Calculated properties

Y2O3(111) (bixbyite, hydroxylated, bridging OH: 3.1 nm⁻²), surface Y atom (bonded to 5 O; 1.6 Å below the adsorbate-free surface's top heavy atom; one of 2 alike) beside the adsorbed product of the step O-H* + AlMe3 → O-AlMe2* + CH4, surface coverage 0.52 nm⁻² by r²SCAN on r²SCAN+rVV10 geometries (remark: the product may have lower forms) → Bader charge on Y in the ground state 2.17 e, Bader atomic charge q(Y) in the core-hole final state, hole charge counted 2.46 e, spread of the Y 3d5/2 initial-state shifts across like atoms (highest minus lowest) 0.10 eV